Computed values

Sc5GaP6 (space group P4/mmm) / PET-OMAD-S (machine-learned potential) / E_f -1.26 eV atom⁻¹
In₅AlCu₂P₄S₄ (space group I4̄2m, No. 121) / DFT (PBEsol) / E_f -0.39 eV atom⁻¹
C9Cl5N (space group P-1) / PBEsol+D3(BJ) (remark: doubtful: it includes the strain energy of another functional's geometry) / E_f 0.26 eV atom⁻¹
Pt₅Mn (space group Cmmm, No. 65) / r2SCAN meta-GGA (remark: doubtful: it includes the strain energy of another functional's geometry) / E_f -0.33 eV atom⁻¹
ZnMnBaF₆ (space group P312, No. 149) / DFT (PBEsol) / E_f -2.77 eV atom⁻¹
Mg₂HgTe₃ (space group Imm2, No. 44) / SG4 / E_f -0.52 eV atom⁻¹
In₄AuAgZr₂ (space group Amm2, No. 38) / MACE-MPA-0 (machine-learned potential) / E_f -0.26 eV atom⁻¹
Ge₄SnO₅ (space group I4, No. 79) / MACE-MPA-0 (machine-learned potential) / E_f -1.06 eV atom⁻¹
V2AlN (space group P63/mmc) / r2SCAN meta-GGA / E_f -0.89 eV atom⁻¹
CdIrF6 (space group R-3) / r2SCAN meta-GGA / E_f -1.98 eV atom⁻¹
AlCuF₆ (space group P3, No. 143) / optPBE-vdW (remark: doubtful: it includes the strain energy of another functional's geometry) / E_f -2.56 eV atom⁻¹
BaCs₂F₄ (space group I4/mmm, No. 139) / DFT (PBEsol) / E_f -3.12 eV atom⁻¹